DFT results

When half-Heusler LiInSn is calculated with r2SCAN, the density ρ is 5.26 g cm⁻³, the cohesive energy is 2.71 eV/atom and the density of states at the Fermi level is 0.017 per eV per atom.
When RaSr2I6 (P-31m) is calculated with r2SCAN+rVV10, the density ρ is 4.30 g cm⁻³, the energy above the lowest-energy combination of other phases is 63 meV atom⁻¹ and the cohesive energy is 3.51 eV/atom.
When LaSb3F12 (Cm) is calculated with r2SCAN+D3, the density ρ is 4.89 g cm⁻³.
We ran r2SCAN+rVV10 on Mn2SnSe4 (Cmmm) and found that its density ρ is 5.71 g cm⁻³, its energy above the lowest-energy combination of other phases is 13 meV atom⁻¹, its cohesive energy is 3.74 eV/atom and its density of states at the Fermi level is 0.02 per eV per atom.
We ran PBE on MgGa2 (P6_3/mmc) and found that its density ρ is 4.70 g cm⁻³, its energy above the lowest-energy combination of other phases is 7 meV atom⁻¹, its cohesive energy is 2.37 eV/atom and its density of states at the Fermi level is 0.29 per eV per atom.
We ran r2SCAN+U on LiCoTiO4 (Imma) and found that its density ρ is 4.33 g cm⁻³ and its energy above the lowest-energy combination of other phases is 27 meV atom⁻¹.
When TiWBr6 (P42/m) is calculated with r2SCAN+U+rVV10, the density ρ is 4.85 g cm⁻³ and the energy above the lowest-energy combination of other phases is 25 meV atom⁻¹.
We ran r2SCAN on Ti3In (I4/mmm) and found that its density ρ is 5.88 g cm⁻³ and its density of states at the Fermi level is 0.68 per eV per atom.